DFT results

| formula | symmetry | system | functional | energy of formation [eV] |
|---|---|---|---|---|
| Si4C | Imm2 | neutral Cu interstitial, 30-atom cell, C-rich | DFT (r2SCAN) | 1.77 |